Within DFT (PBEsol), a two-dimensional crystal of Hf<sub>2</sub>TiS<sub>5</sub>Se (lattice fixed to that of Hf<sub>2</sub>ZrS<sub>5</sub>Se) is found to have an electron effective mass of 0.56 electron masses.
Mo2Se3Te (P3m1) (-1.5% biaxial strain in the (0001) plane) was studied in DFT (LDA), where its electron effective mass equals 0.46 electron masses.
Within DFT (PBEsol), ScGaO3 (R3c) (-3% uniaxial strain along [0001]) is found to have an electron effective mass of 0.51 electron masses.
Within DFT (LDA), Rb<sub>2</sub>Te (P6<sub>3</sub>/mmc, hexagonal) (6 GPa) is found to have an electron effective mass of 0.25 electron masses.
14H-SiC (P3m1, trigonal) (+3% (10-10) biaxial strain, out-of-plane dimension fixed) was studied in DFT (PBEsol), where its electron effective mass equals 0.45 electron masses. In experiments on unstrained SiC (phase not stated), the electron mass is 0.6 m_e (mean value).
In2GaAlS5O (Cm) (-3.6% uniaxial strain along [010], other dimensions held) was studied in optB88-vdW, where its electron effective mass equals 0.19 electron masses.
Mg<sub>5</sub>HgS<sub>3</sub>Te<sub>3</sub> (P3m1, trigonal) was studied in DFT (LDA), where its electron effective mass equals 0.17 electron masses.
ScInGa<sub>2</sub>O<sub>6</sub> (R3, rhombohedral) was studied in DFT (PBEsol), where its electron effective mass equals 0.29 electron masses.
Within DFT (PBEsol), KNaNb2O6 (R3m) (+2.4% shear strain between [0001] and [1-100]) is found to have an electron effective mass of 0.67 electron masses.
Within DFT (PBE), BaCaSn<sub>2</sub>O<sub>6</sub> (P4/mmm, tetragonal) (lattice fixed to that of BaPbSn<sub>2</sub>O<sub>6</sub>) is found to have an electron effective mass of 0.15 electron masses.
ZnSi<sub>2</sub>O<sub>5</sub> (Cmcm, orthorhombic) was studied in DFT (PBEsol), where its electron effective mass equals 0.38 electron masses.
Within optB88-vdW, GaAlP2 (P3m1) (-1.5% uniaxial strain along [11-20]) is found to have an electron effective mass of 0.37 electron masses.
NaLiNb<sub>2</sub>O<sub>6</sub> (R3, rhombohedral) was studied in DFT (PBE), where its electron effective mass equals 1.47 electron masses.
Within LDA+U, a two-dimensional crystal of CdSnBr<sub>6</sub> (remark: doubtful) is found to have an electron effective mass of 1.03 electron masses.
Within DFT (PBEsol), MgCdAlGa<sub>3</sub>S<sub>8</sub> (R3m, rhombohedral) is found to have an electron effective mass of 0.51 electron masses.
Within DFT (r2SCAN), LaSi2NbO8 (I-4m2) (on the lattice of YSi2NbO8) (remark: doubtful) is found to have an electron effective mass of 2.70 electron masses.